At the PBEsol level, AlNO4 (space group P21) (remark: without LO-TO splitting) shows a top zone-centre optical mode of 1064 cm-1.

According to TM, ordered Ta0.5Nb0.5SiC2 (space group P3m1) (-4.5% biaxial strain in the (10-10) plane) has an atomic volume of 11.4 Å3/atom.

At the PBEsol level, Zn4BeSeTe4 (space group Imm2) shows a calculated min. direct gap of 1.386 eV.

According to optB86b-vdW, ordered Sc2S0.5Se1.5Te (space group R3m) (remark: doubtful: it includes the strain energy of another functional's geometry) has a formation energy per atom of -1.57 eV atom⁻¹.

At the DD-RSH-CAM level, K2HfCl4Br2 (space group I4/m) (on the lattice of Rb2HfCl4Br2) shows a calculated min. direct gap of 6.997 eV.

At the PET-OMat-S (machine-learned potential) level, Cu2CdI4 (space group P-42m) shows a GH of 9.47 GPa, an aggregate Young's modulus Y (VRH) of 24.65 GPa, a stiffness matrix element C11 of 28.46 GPa, a stiffness matrix element C12 of 17.39 GPa, a stiffness matrix element C13 of 16.87 GPa and a stiffness matrix element C33 of 27.57 GPa.

According to optB86b-vdW, BaZnGa3 (space group I-4m2) has a formation energy per atom of -0.45 eV atom⁻¹.

According to HSE06, Ag4TiMg3 (space group P4/mmm) has a stiffness matrix element C33 of 94.75 GPa, a stiffness matrix element C44 of 53.45 GPa, a Poisson's ratio (Hill) of 0.305, a polycrystalline longitudinal sound velocity of 4.346 km/s, a vt (polycrystal) of 2.300 km/s and a Debye temperature derived from elastic moduli of 291.7 K.

At the r2SCAN level, ZnHg3Se4 (space group Amm2) shows a mean Zn–neighbor distance (4 nearest neighbors) of 2.499 Å.

According to PBEsol+SOC, Cu3Si (space group Pm-3m) (on the lattice of Cu3Ge) has a density of states within about 0.2 eV of the Fermi energy of 0.316 states/eV per atom and an average vF of 9.348 10⁵ m/s.

At the SevenNet-0 (machine-learned potential) level, NbAu4 (space group Fmmm) (remark: doubtful: it relaxed to a cell whose proportions differ from the given one's by over 8%) shows a highest phonon frequency at q = 0 for the cell used in the calculation of 174.4 cm-1.

According to PBEsol, RbTl2NbSe4 (space group I-42m) has a formation energy per atom of -0.71 eV atom⁻¹.

According to mBEEF, Al2AgCuCo4 (space group Cmmm) has a density of states within about 0.2 eV of the Fermi energy of 0.350 states/eV per atom, a spin polarization near the Fermi level of 2.85 % and a maximum local spin moment of 1.559 μ_B.

According to r2SCAN, rocksalt NaBr (space group Fm-3m) has a lattice thermal conductivity at room temperature, averaged over x, y and z of 3.281 W/(m K) and a mean phonon thermal conductivity κph at room temperature, excluding phonon-isotope scattering of 3.303 W/(m K). Experiment gives it a thermal conductivity of 2.5 W/(m K) (polycrystal, 273 K, pressed at 8000 atm).

At the r2SCAN level, AuGeP2 (space group I-42d) shows a density of states within about 0.2 eV of the Fermi energy of 0.480 states/eV per atom.

According to LDA, HgHCl (space group P1) (remark: doubtful: it includes the strain energy of another functional's geometry) has a formation energy per atom of -0.39 eV atom⁻¹.

At the r2SCAN level, Bi2CuRuO6 (space group R3) (at 2 GPa) (remark: not the ground state; without LO-TO splitting) shows a top zone-centre optical mode of 595 cm-1.

According to PBEsol, ordered In0.5Ga0.5As0.25P0.5Sb0.25 (space group P2) has a formation energy per atom of -0.18 eV atom⁻¹.

According to PBEsol, ordered Ga0.25Al0.75As (space group P-43m) (+3% biaxial strain in the (001) plane) (remark: without LO-TO splitting) has a top zone-centre optical mode of 363 cm-1.

According to r2SCAN, CuPtMg4 (space group I422) has an ab-plane electron-phonon resistivity at room temperature of 6.588 μΩ-cm, a phonon-limited resistivity along the c axis at room temperature of 11.50 μΩ-cm, a λ of 0.256 and an electronic MFP λe (T = 300 K) of 17.30 nm.

According to optB88-vdW, Cd2SbAsBr2 (space group Pm) has a highest phonon frequency at q = 0 for the cell used in the calculation of 218.4 cm-1.

At the r2SCAN+SOC level, ZrNb3N4 (space group I4/mmm) shows a density of states within about 0.2 eV of the Fermi energy of 0.455 states/eV per atom.

According to r2SCAN, Cd2SrRb2S4 (space group C2/m) (+2% biaxial strain in the (001) plane) has a lattice parameter a of 16.57 Å, a unit-cell parameter b of 4.352 Å, a c of 7.943 Å, a mass density of 3.783 g cm⁻³, a mean nearest-neighbor separation of 2.793 Å and a d_min(Rb–first shell) of 3.509 Å.

According to AM05, Ag3Zr6TiHf2 (space group Cmmm) has a density of states within about 0.4 eV of the Fermi energy of 0.895 states/eV per atom.